Calculated properties

[HSE06-D3//r2SCAN+rVV10] Cl* on clean β-Si₃N₄(0001), coverage 0.67 per nm² (remark: not checked against measurements; the surface is metastable, as it has a lower form): adsorption energy (negative if bound) = -3.15 eV, adsorption energy (against half a free Cl2 molecule) = -1.84 eV
[r2SCAN+rVV10] amorphous Hf₂Si₂O₅N₂ network, reaction Hf-N + NH3 → Hf-NH2 + H-N of one molecule with one Hf-N bond, at one 2.33 Å bond picked as typical, with the attacked Hf bonded to 6 O and 1 N, and the leaving N to 1 Si and 3 Hf at angles of 90°, 101° and 114° to the bond (remark: this method missed its lab check on reaction energies; a learned potential made the glass; other bonds change too; the search is unsure in glasses with a metal; includes a lasting rearrangement of the glass): reaction energy (from the free gas and the empty glass, negative if favourable) = 0.21 eV
[r²SCAN] Si-I, Au_Si–Hᵢ complex, charge 0, Cs symmetry, local vibrational mode: the 2nd highest of 2, mainly a stretch of Si-H (remark: the ground state's spin is unsure; less sure, as it changed much in a smaller cell; rough, as the stretch pulls hard on its neighbours): isotope shift of the harmonic wavenumber (D in place of the defect's H) = -282.4 cm-1, harmonic H/D wavenumber ratio (D in place of the defect's H) = 1.374, isotope shift of the harmonic wavenumber (³⁰Si in place of ²⁸Si at a Si 1.69 Å from the defect's H) = -1.7 cm-1
[PBEsol ΔSCF on r2SCAN+rVV10 geometries] clean rutile TiO₂(110) surface, C atom (in C6H18HfN3; bonded to 3 H and N; one of 6 alike) of the adsorbed product of the step Hf(NMe2)4 → Hf(NMe2)3* + NMe2*, coverage 0.87 per nm² (remark: its lab check passed, but had no case like this; the product may have lower forms): core-level C 1s binding energy (from the vacuum level of the adsorbate-free surface, calibrated to one measured line) = 290.80 eV
[a mean-field microkinetic model on RPBE//rev-vdW-DF2 (worse than guessing on published processes)] TaCl₅/SiHCl₃/H₂ thermal ALD of TaSi₂ (dosed in that order) on Si-terminated TaSi₂(101̄2), doses: 10 Pa for 2 s then 100 Pa for 10 s then 100 Pa for 10 s, with 5 s purges (remark: this model missed its lab check; some by-products' volatility is assumed; saturation is unsure, as dense layers rebuild the surface; no growth of TaSi2; that may be false, as this functional puts deposition too far uphill): net Si growth per cycle (100 °C) = 0.00 atoms/nm², net Ta growth per cycle (100 °C) = 0.00 atoms/nm², net Si growth per cycle (200 °C) = 0.00 atoms/nm², net Ta growth per cycle (200 °C) = 0.00 atoms/nm², net Si growth per cycle (300 °C) = 0.00 atoms/nm², net Ta growth per cycle (300 °C) = 0.00 atoms/nm²
[HSE06 on r2SCAN+rVV10 geometries] wurtzite Al₀.₇₅Sc₀.₂₅N doped with 16.7% Ga on the cation sites, (0001) film at +3% biaxial strain, one quasi-random Al28Sc12Ga8N48 cell, lowest unconstrained path found for polarization reversal in 48 formula units (remark: not checked against measurements): switching barrier = 58.1 meV per formula unit
[transition-state theory on r2SCAN+rVV10] bare (111) face of copper, Hf(NO3)4 adsorbed on a full inhibitor layer of acetic acid (bound by AcOH → C2H3O2* + ½ H2; 6.7 per nm²), less one molecule per cell,, 1.48 nm² cell, gas at 10 Pa (remark: not checked against measurements; with estimated vibrations): log10 of the equilibrium fractional coverage by the intact molecule, ignoring reactions (250 °C) = -6.3
[transition-state theory on r2SCAN+rVV10] bare (0001) face of cobalt, reaction Hf(NO3)4 → HfN4O12* (with its ring open), 0.84 nm² cell, gas at 10 Pa (remark: this method missed its lab check on sticking probabilities; a lower path may exist; a lower, reacted state exists): Arrhenius activation energy of the reaction from the adsorbed state (250 °C) = 0.02 eV, log10 of the prefactor of the reaction from the adsorbed state in s⁻¹ (250 °C) = 13.1, log10 of the rate constant of the reaction from the adsorbed state in s⁻¹ (250 °C) = 12.9, log10 of the reverse rate constant in s⁻¹ (250 °C) = -7.9, log10 of the reaction probability per collision (250 °C) = 0.0
[r2SCAN + T-matrix and Boltzmann transport] β-Ga2O3 in C2/m, As on Ga's site, octahedral Ga site, charge +2, no free-carrier scattering, 1e20 defects/cm³, averaged over directions (remark: this method missed its lab check on dopants that give free carriers; the defect's scattering is probably a little low; probably a little high, from the phonon mesh): reduction of the lattice thermal conductivity at 300 K = 7.9 %, added thermal resistivity at 300 K = 4.6 m K/kW
[PBEsol on rescaled r2SCAN geometries] added chlorine atom in amorphous Ti₄₂Si₈N₅₀, in one cell, at the most stable site, with nearby atoms Si 2.16, Ti 2.55, Ti 3.09 Å away, without zero-point energy (remark: not checked against measurements; the glass itself settled at a site, which makes this unsure; a site's energy may be too low, if the glass itself settled; a most stable site has a host atom moved to another place, and a lower one may have been missed; a learned potential made the glass): solution energy at the most stable site (per atom, from Cl2 gas) = -2.15 eV
[GGA-PBEsol] wurtzite AlN with Zn on 2.08% of the cation sites and O on 2.08% of the anion sites, stress-free, one quasi-random Al47ZnN47O cell (remark: not checked against measurements): lattice constant a = 3.115 Å, lattice constant c = 4.988 Å
[r²SCAN] C at the Cu/β-Si₃N₄ coincidence phase boundary, (111) plane of Cu against (0001) plane of β-Si₃N₄, substituting for Cu 3.2 Å from the interface plane, one solute atom per 0.50 nm², matched at 9:1 surface cells, rotated by 0°, Si3N4 strained by -0.3% and -0.3% (remark: not checked against measurements; an idealized interface, with no sites tried inside the Si3N4; the solute relaxes over 1 Å off that site): segregation energy from an interstitial site in bulk Cu (negative if bound) = 0.18 eV
[r2SCAN+rVV10] bare (110) face of tungsten, reaction HfCp(NMe2)3 → Hf(C5H5)(NMe2)2* + NMe2* (HfCp(NMe2)3 = (cyclopentadienyl)tris(dimethylamido)hafnium) at a full inhibitor layer of acetic acid (bound by AcOH → C2H3O2* + ½ H2; 7.4 per nm²), less one molecule per cell,, 1.48 nm² cell (remark: not checked against measurements; from a constrained structure, not a true saddle; the inhibitors move aside, over an unknown barrier): transition-state energy (relative to the separated reactants) = 4.47 eV, activation barrier (from the adsorbed state) = 4.98 eV, shift of the transition-state energy by the inhibitor (inhibited less uninhibited surface, each at its best site) = 7.44 eV
[rev-vdW-DF2] OH-terminated amorphous Al₂O₃ (7.2 OH nm⁻²), band of the antisymmetric C-H stretch of CH3 bonded to Si (6 modes per cell) at the reacting site after the step O-H* + SiMe3(NMe2) → O-SiMe3* + HNMe2, 1.1 nm² cell (remark: such values missed their lab check in r2SCAN+rVV10; one small patch, and a learned potential made the glass; the product may have lower forms): harmonic wavenumber (intensity-weighted mean) = 3004 cm-1
[transition-state theory with Eckart tunneling on PBE0-D3(BJ)//ωB97X-D3(BJ)] the gas-phase reaction Si(CH3)3(NHSi(CH3)3) + Si(NH2)4 → Si(CH3)3(NH2) + Si(CH3)3(NHSi(NH2)3), second reactant: a molecular model of an amino group; surface modeled: silicon nitride (remark: not checked against measurements; part of the path wasn't followed, so the barrier may be higher): log10 of the rate constant in cm³ molecule⁻¹ s⁻¹ (100 °C, high-pressure limit) = -34.3, log10 of the rate constant in cm³ molecule⁻¹ s⁻¹ (200 °C, high-pressure limit) = -30.7, log10 of the rate constant in cm³ molecule⁻¹ s⁻¹ (300 °C, high-pressure limit) = -28.4, log10 of the rate constant in cm³ molecule⁻¹ s⁻¹ (400 °C, high-pressure limit) = -26.7
[rev-vdW-DF2] OH-terminated amorphous SiO₂ (4.1 OH nm⁻²), band of the Si-O stretch of OH bonded to Si (mixed with the motion of the slab's own bonds; 4 modes per cell) at the reacting site before the step O-H* + SiMe2(NMe2)2 → O-SiMe(NMe2)2* + CH4, 1.5 nm² cell (remark: such values missed their lab check in r2SCAN+rVV10; one small patch, and a learned potential made the glass): harmonic wavenumber (intensity-weighted mean) = 935 cm-1
[RPBE//rev-vdW-DF2] the reaction SiBrI2* → SiBrI* + I* on Si-terminated C54-TiSi2(111) (remark: not checked against measurements): reaction energy (each species adsorbed separately) = -0.22 eV
[r²SCAN] zincite (ZnO), Mg_Zn–Si_Zn complex, charge +2 (remark: such values missed their lab check, which had only other elements): initial-state Zn 2p binding-energy shift from the perfect crystal (mean over 2 atoms 2.8 Å from the defect's centre) = 1.10 eV, initial-state Zn 2p binding-energy shift from the perfect crystal (mean over 2 atoms 2.9 Å from the defect's centre) = 1.15 eV, initial-state Zn 2p binding-energy shift from the perfect crystal (mean over 2 atoms 4.3 Å from the defect's centre) = 0.57 eV, initial-state Zn 2p binding-energy shift from the perfect crystal (mean over 2 atoms 4.6 Å from the defect's centre) = 0.56 eV
[ωB97M-V//PBE0-D3(BJ)] gas-phase reaction [RuCp(CO)2]2 → 2 RuCp(CO)2 (remark: not checked against measurements; unsure, as CCSD(T) disagrees): dissociation enthalpy at 298 K = 179.8 kJ/mol, Gibbs energy of reaction at 298 K and 1 bar = 116 kJ/mol, Gibbs energy of reaction at 500 K and 1 bar = 71 kJ/mol, Gibbs energy of reaction at 700 K and 1 bar = 27 kJ/mol
[r²SCAN] Zn and Sn co-doped wurtzite GaN (16.7% and 16.7% of cation sites, respectively), stress-free, one quasi-random Ga32Zn8Sn8N48 cell (remark: the same calculation in r2SCAN+rVV10 missed its lab check): optical permittivity perpendicular to c = 6.22, optical permittivity along c = 6.43
[optB86b-vdW] bilayer of α-In2Se3-type In2S3 (fourfold side down) sliding from AbBcA BaAcB to AbBcA CbBaC stacking, sites lettered from the bottom, anions in capitals (remark: not checked against measurements; a layer's own planes slip at some shifts, so it may keep its form only by symmetry): lattice constant (fixed at the lone layer's) = 3.882 Å
[r2SCAN+rVV10] rutile TiO₂ with 2 Al_Ti and 1 V_O per 8-f.u. cell, lowest arrangement found, (100) film at 0% biaxial strain, space group Cm (remark: not checked against measurements): mean bond length of Al = 1.873 Å, shortest bond of Al = 1.781 Å, effective coordination number of Al = 5.4, largest displacement of Al from its ideal site = 0.29 Å, mean bond length of Ti = 1.927 Å, shortest bond of Ti = 1.750 Å
[transition-state theory on rev-vdW-DF2//r2SCAN+rVV10] Cl-covered Si0.5Ge0.5(001)-2×1, strained to the lattice of Si (−2.0%), reaction GeH4(g) + Cl* → H* + GeH3Cl(g) (exchange with a surface group; the two bonds swap partners) at a surface Si atom, 2.36 nm² cell (remark: not checked against measurements; one random arrangement of the alloy): log10 of the rate of crossing the barrier in s⁻¹ (from the gas at 1 Torr, per free site, 400 °C) = -7.1, log10 of the rate of crossing the barrier in s⁻¹ (from the gas at 1 Torr, per free site, 600 °C) = -4.7, log10 of the rate of crossing the barrier in s⁻¹ (from the gas at 1 Torr, per free site, 800 °C) = -3.2, log10 of the rate of crossing the barrier in s⁻¹ (from the gas at 1 Torr, per free site, 1000 °C) = -2.1
[rev-vdW-DF2] solid Al2(C6H9F3NO)2(Me)4 (C6H9F3NO has SMILES CC(C)(C)N=C([O-])C(F)(F)F), molecular crystal, space group P21/c, 2 formula units per primitive cell, an ordered model of a disordered crystal: shortest intermolecular Al-F contact = 4.21 Å
[r2SCAN+rVV10] Gd/F co-substituted polar orthorhombic Hf₀.₅Zr₀.₅O₂, Gd at 3.12% of the cation sublattice and F at 1.56% of the anion sublattice, stress-free, one quasi-random Zr16Hf15GdO63F cell, single domain, axis 1 the long one and 3 along the polarization as counted from fluorite: clamped-ion piezoelectric constant e33 = 0.62 C/m², internal-strain part of the piezoelectric constant e33 = -2.16 C/m², clamped-ion elastic constant C33 = 431 GPa
[r2SCAN+rVV10//rev-vdW-DF2] bond-breaking step that turns adsorbed CH₃CH₂CH₃ into adsorbed CH₃CHCH₃ plus hydrogen adatom on Ni/Si-terminated NiSi(111) (remark: the same calculation in rev-vdW-DF2 missed its lab check): activation barrier from the adsorbed reactant = 1.01 eV, energy of the transition state relative to the gas-phase reactant = 0.65 eV
[DLPNO-CCSD(T)/CBS//B3LYP-D4 plus ωB97M-V/SMD solvation] HF + SiH(OH)(GeH₃)₂ reaction yielding SiHF(OH)(GeH₃) + GeH₄ in water, undissociated molecules at 1 mol/L in pure water, no explicit solvent (remark: checked against only a few measurements; the continuum hydrates HF too weakly): Gibbs energy of reaction at 25 °C = -124.3 kJ/mol
[DD-PBE0 on HSE06 geometries] A-La₂O₃, V_O–V_O complex, charge -2, spin 1, on the O site with 6 La at a mean 2.73 Å and the O site with 4 La at a mean 2.39 Å, about Cs symmetry, nucleus: La with 5 O at 2.35 to 2.88 Å, 3.81 Å from the atom with the most spin, mean of 2 alike (remark: hardly checked against measurements for such a metal; the orbital term is left out, and may be large; the isotropic part lacks core polarization): isotropic ¹³⁹La hyperfine coupling a = -4.69 MHz, axial ¹³⁹La hyperfine coupling b (A∥ = a + 2b) = 8.40 MHz
[r2SCAN-D4//ωB97X-D3(BJ)] gaseous AlCl3, name: aluminium trichloride (remark: this method's mean absolute error is over its lab check's limit): vertical ionization energy = 11.13 eV
[r2SCAN-D4/SMD//B3LYP-D4] the aqueous cleavage of the Si-F bond of Si(SiH3)3-F (a cluster model of silicon after a halogen's etch) by acid hydrolysis with H3O⁺, 3 further explicit waters, etchant at 1 mol/L, direct path with no adduct (remark: this method missed its lab check; no saddle was found, so a constrained structure stands in for it; a structure keeps a stray imaginary mode; probably too high, as the hydronium must stay beside the bond): Gibbs energy of the transition state relative to the separated reactants (Si-O forms, Si-F breaks and 2 H transfers, 25 °C) = 91.5 kJ/mol
[HSE06] Mg and Mo co-doped wurtzite GaN (12.5% and 4.17% of cation sites, respectively), stress-free, one quasi-random Ga40Mg6Mo2N48 cell (remark: not checked against measurements): lattice constant a = 3.221 Å, lattice constant c = 5.195 Å
[rev-vdW-DF2] surface reaction CCHCH(O)CHCC(ads) + O(ads) → CCHCH(O)CCC(ads) + OH(ads) on Ru(101̄1) (remark: the barrier may be too low, as DFT didn't follow the whole path): C-H distance in the transition state (breaking bond) = 1.54 Å, H-O distance in the transition state (forming bond) = 1.13 Å, magnitude of the transition state's imaginary frequency (rigid slab) = 776 cm-1, net Bader charge on the adsorbate in the transition state = -2.41 e, zero-point correction to the forward barrier = -0.16 eV